Crystal; Space group; System; Theory; Calculated energy band gap [eV]
ZrPd6Ga; Amm2; -; HISS; 0.00
Mg6SnSiNF; F-43m; -2.4% uniaxial strain along [111]; LDA+SOC; 0.00